Simulation summary

crystal & space group & functional & remark & mixing energy relative to LiAlO$_2$ and LiGaO$_2$ in the P41212 structure [meV/atom] \\
\hline
Li4Al3GaO8 & C2 & DFT-PBE & - & 2.449 \\
Li$_4$AlGa$_3$O$_8$ & C2, No. 5 & DFT-PBEsol & - & 2.745 \\
Li$_2$AlGaO$_4$ & C222$_1$, No. 20 & DFT (r2SCAN) & doubtful: it includes the strain energy of another functional's geometry & 3.398 \\